Computed values

Q: What does detailed balance with unit sticking on rev-vdW-DF2 give for adsorbed CH₃CH(CH₃)NCHCHNH on Ni/Si-terminated NiSi(111) (remark: this method missed its lab check on binding energies; the surface itself rearranges)?
A: The log10 of the desorption rate constant in s⁻¹ (200 °C) is -17.5, the log10 of the desorption rate constant in s⁻¹ (300 °C) is -10.9 and the log10 of the desorption rate constant in s⁻¹ (400 °C) is -6.3.

Task: estimate the r2SCAN on r2SCAN+rVV10 geometries result for a Pca2_1 HfO₂ (101) slab in vacuum (8 cation layers) (bulk P along [001], H₂O surface density of 1 per 36 Å² on each of the two faces) (remark: not checked against measurements; includes the effect of the field from its faces' net charge; it may have no barrier to the lower form; only metastable).
Answer: excess energy per surface area (mean of both faces, relative to the crystal and free H2O at 0 K) 1.018 J/m² and energy relative to the bulk monoclinic (P21/c) phase and free H2O at 0 K 350.7 meV per cation

Task: estimate the ωB97M-V//ωB97X-D3(BJ) result for the gas-phase dissociative electron attachment e⁻ + MoO2Cl2(NHMe2) → MoO2Cl2⁻ + HNMe2 (remark: not checked against measurements).
Answer: thermochemical threshold energy at 0 K -1.85 eV

Task: estimate the r²SCAN result for a neutral Nb vacancy in Nb2N [P-31m] (remark: not checked against measurements).
Answer: formation energy (against bulk Nb) 2.93 eV

Q: What does r²SCAN give for a Ga atom (bonded to 4 O; 3.33 Å from the defect) at interstitial H (charge +1; as a hydroxyl; nearest metals Ga at 2.3 Å, Ga at 2.5 Å, In at 2.7 Å, In at 3.1 Å and In at 3.3 Å) in amorphous indium gallium oxide with an atomic In:Ga ratio of 2:1 (remark: not checked against measurements; a learned potential made the glass; includes a lasting rearrangement of the glass; without the cell's charged background, about 0.2 eV higher per unit of positive charge; with the core hole its sign may differ)?
A: The initial-state Ga 1s binding-energy shift (relative to its element's mean in the defect-free film) is -0.44 eV and the initial-state Ga 1s binding-energy shift (relative to the same atom without the defect) is -0.16 eV.

Task: estimate the r²SCAN result for an O atom (bonded to 3 Ga; 2.04 Å from the defect) at an O vacancy holding two H (charge +2; as one H on metal and a hydroxyl; the missing O was bonded to 3 Ga; nearest metals Ga at 1.6 Å, Ga at 2.0 Å, Ga at 2.3 Å, Zn at 3.1 Å and Ga at 3.2 Å) in amorphous gallium zinc oxide with an atomic Ga:Zn ratio of 2:1 (remark: such values missed their lab check; a learned potential made the glass).
Answer: quadrupole coupling C_Q of ¹⁷O 5.15 MHz and field-gradient asymmetry η 0.09

Q: What does HSE give for Al,F-codoped monoclinic HfO₂ (P21/c) with Al on 6.25% of cation sites and F on 3.12% of anion sites (zero stress, one Hf₃₀Al₂O₆₂F₂ special quasirandom structure (SQS)) (remark: not checked against measurements)?
A: The mean optical permittivity is 4.15.

Task: estimate the r²SCAN result for As substituting for Si at the coincidence interface of tetragonal MoSi2(110) with β-Si3N4(0001) (substituting on the most compressed Si site, one solute atom per 0.53 nm², matched at 3:1 surface cells, rotated by 29.9°, Si3N4 strained by 3.1% and 2.8%) (remark: not checked against measurements; an idealized interface, with no sites tried inside the Si3N4).
Answer: segregation energy from a substitutional site in bulk MoSi2 (negative if bound) 0.15 eV

Q: What does ωB97M-V/C-PCM//B3LYP-D4 give for Si–O bond cleavage by HF in the low-k organosilicate cluster model Si(CH₃)₃-OH in aqueous solution (direct reaction in 1 M etchant without forming an adduct, 3 extra explicit solvent waters) (remark: this method missed its lab check)?
A: The Gibbs energy barrier at 25 °C (largest rise from the reactants or any minimum reached first) is 119.3 kJ/mol and the log10 of the Eyring rate per bond in s⁻¹ (25 °C, 1 mol/L of etchant) is -8.1.

Q: What does optB88-vdW//PBE0-D3(BJ) give for the gas-phase reaction Al(hfac)I2 → Al(hfac)I + I (hfac: hexafluoroacetylacetonate) (remark: not checked against measurements)?
A: The reaction enthalpy at 298 K is 271.7 kJ/mol.

Q: What does r2SCAN + Boltzmann transport with a constant relaxation time give for C49 ZrSi₂ (r2SCAN cell and atomic positions, with b > a > c) (remark: this method missed its lab check on Hall coefficients for a constant mean free path; a component's sign depends on the scattering that is assumed; so anisotropic that a polycrystal's value can lie far from the mean)?
A: The ordinary weak-field Hall coefficient at 295 K (negative if electron-like) (field along a) is -15.4 ×10⁻¹⁰ m³/C, the ordinary weak-field Hall coefficient at 295 K (negative if electron-like) (field along b) is -1.35 ×10⁻¹⁰ m³/C, the ordinary weak-field Hall coefficient at 295 K (negative if electron-like) (field along c) is -19.4 ×10⁻¹⁰ m³/C and the ordinary weak-field Hall coefficient at 295 K (negative if electron-like) (averaged over directions) is -12.1 ×10⁻¹⁰ m³/C.

Q: What does r2SCAN + Landauer transport give for the fcc Cu(111) / W-terminated W5Si3-type W5Si3(110) junction (listed from the bottom up, matched at 12:2 surface cells, strained by up to 1.8%, close-packed rows parallel) (remark: this method missed its lab check on sharp joins of pure metals; an idealized interface; may not be converged; a lower structure may exist)?
A: The specific resistance is 2.59 fΩ m², the mean electron reflection probability (incident from the lower Cu) is 77.7 %, the mean electron reflection probability (incident from the upper W5Si3) is 51.0 % and the Landauer conductance per area is 0.2484 ×10¹⁵ S/m².

Task: estimate the PBE0-D3(BJ)/SMD//B3LYP-D4 with no outer waters result for the aqueous conversion of [In(H2PO2)(H2O)5]²⁺ (octahedral, singlet, ligand bound by 1 O) to [In(H2PO2)(H2O)6]²⁺ (pentagonal bipyramidal, singlet, ligand bound by 1 O) (balanced by liquid water; ligand, in any protonation state: hypophosphite) (remark: not checked against measurements).
Answer: standard Gibbs energy change at 25 °C 28.5 kJ/mol

Task: estimate the ωB97M-V//ωB97X-D3(BJ) result for dissociative electron attachment to gas-phase MgBr(OH) yielding Br⁻ and Mg(OH) (remark: not checked against measurements).
Answer: thermochemical threshold energy at 0 K 0.96 eV

Task: estimate the r2SCAN+rVV10 result for the reaction O-H* + Ru(tmm)(CO)3 → O-Ru(CO)3(tmm·H)* (Ru(tmm)(CO)3 = tricarbonyl(trimethylenemethane)ruthenium) at a full inhibitor layer of aniline (bound by aniline → C6H6N* + H*; 1.4 per nm²) on dehydrated a-SiO₂ (1.4 free OH nm⁻², strained and exposed Si) (in-plane cell area 1.45 nm²) (remark: an unconfirmed saddle; one patch of a glass that a learned potential made; the slab has a lower form).
Answer: reacting H-C distance at the transition state 1.86 Å, reacting Ru-O distance at the transition state 2.73 Å, reacting O-H distance at the transition state 0.99 Å and reacting Ru-C distance at the transition state 3.17 Å

Task: estimate the ωB97M-V//ωB97X-D3(BJ) result for the CaCl⁻ + Cl dissociation channel of electron attachment to an isolated CaCl₂ molecule (remark: not checked against measurements).
Answer: thermochemical threshold energy at 0 K 3.79 eV

Q: What does r²SCAN give for the (10-15)[1-210] symmetric tilt grain boundary in hcp Zr (remark: r2SCAN puts another bulk phase lower; may depend on the cell's size)?
A: The radius of the largest interstitial hole, to the nearest nucleus is 2.28 Å.

Task: estimate the harmonic transition-state theory on RPBE//rev-vdW-DF2 result for dissociation of adsorbed TiBr₃ into TiBr₂* and Br* on Si-terminated C54 TiSi₂(111).
Answer: log10 of the forward rate constant in s⁻¹ (200 °C) 13.0, log10 of the forward rate constant in s⁻¹ (300 °C) 13.0, log10 of the forward rate constant in s⁻¹ (400 °C) 12.9 and log10 of the backward rate constant in s⁻¹ (300 °C, per site at unit coverages) 10.8

Task: estimate the ωB97M-V//ωB97X-D3(BJ) result for gaseous Si(NH2)3 (name: triamidosilicon).
Answer: Si 3p share of the orbital emptied by vertical ionization 34 %, N 2p share of the orbital emptied by vertical ionization 33 %, Si 3s share of the orbital emptied by vertical ionization 21 %, share of the orbital emptied by vertical ionization that lies outside the free atoms' occupied shells 6 % and root-mean-square radius of the orbital emptied by vertical ionization 1.8 Å

Task: estimate the r2SCAN + Kubo-Greenwood on PBEsol geometries result for randomly distributed substitutional P on Si sites in nickel silicide NiSi₂ [Fm-3m, cubic] (concentration 4% on the silicon sublattice, 2.9 per 100 sites overall, frozen ions, orientationally averaged) (remark: not checked against measurements; the extrapolation to zero broadening is over 20% unsure).
Answer: residual resistivity 19.3 μΩ cm and residual resistivity per defect concentration 6.7 μΩ cm per % of sites

Task: estimate the LAK on r2SCAN geometries result for Si3Ge (P-4m2) with Al on 0.694% of the Si sites (2.5×10²⁰ cm⁻³) (ordered alloy, periodic array of neutral dopants, site beside 2 Si and 2 Ge, at the undoped r2SCAN lattice, site symmetry mm2, no spin-orbit coupling) (remark: not checked against measurements; another form is close in energy, and other methods may prefer it).
Answer: energy of the conduction valley at 0.33 of the way from Γ to Z relative to the band edge (undoped host) 0.156 eV and change on doping in the energy of the conduction valley at 0.33 of the way from Γ to Z relative to the band edge -0.003 eV

Task: estimate the r²SCAN result for the MnP-type NiSi(010) / 4 atomic planes of bcc Mo(110) / MnP-type NiSi(010) junction (stacking sequence from the bottom, 3:13:3 surface-cell match, coherency strain at most 3.3%, relative azimuthal rotation of close-packed rows between neighbours 1° then 1°) (remark: this method missed its lab check; an idealized interface; a lower structure may exist).
Answer: work of adhesion (between the Mo and the upper NiSi) 3.98 J/m²

Task: estimate the HSE result for oxygen vacancy near the a-Hf₀.₅Zr₀.₅O₂/a-SiO₂ interface (with the Fermi level at the a-Hf₀.₅Zr₀.₅O₂ VBM and O₂ molecules as reference state, 2.7 Å into a-Hf₀.₅Zr₀.₅O₂ from interface 1, bonds to 2 hafnium and 1 zirconium) (remark: one site in one model; not checked against measurements).
Answer: formation energy (charge 0) 6.39 eV

Q: What does B2GP-PLYP-D3(BJ)//ωB97X-D3(BJ) give for the gas-phase dissociative ionization e⁻ + MoCl2Br2 → MoCl2Br + Br⁺ + 2 e⁻ (remark: not checked against measurements)?
A: The thermochemical threshold energy at 0 K is 14.67 eV.